Calculated properties

We ran PET-OMat-S (machine-learned potential) on ordered NaBr0.5Cl0.5 [P4/mmm, no. 123] and found that its enthalpy of mixing ΔH_mix from the Fm-3m end members NaCl and NaBr is 11.08 meV atom⁻¹.